crystal & system & functional & remark & initial-state Ga 1s binding-energy shift (relative to its element's mean in the defect-free film) [eV] & initial-state Ga 1s binding-energy shift (relative to the same atom without the defect) [eV] \\
\hline
low-density a-InGaZnO$_{4}$ model with ρ = 5.53 g·cm⁻³ & Ga atom (bonded to 4 O; 3.88 Å from the defect) at an O vacancy holding one H (charge -1; as H on metal; the missing O was bonded to 2 In and 1 Zn; nearest metals In at 2.0 Å, In at 2.1 Å, Zn at 2.7 Å, Zn at 3.5 Å and In at 3.6 Å) & r²SCAN & not checked against measurements; a learned potential made the glass; it may ionize in a larger cell; metals trap two of the electrons, and in HSE06 such forms are almost never as stable as charge +1; without the cell's charged background, about 0.2 eV higher per unit of positive charge; with the core hole its sign may differ & -0.21 & 0.11 \\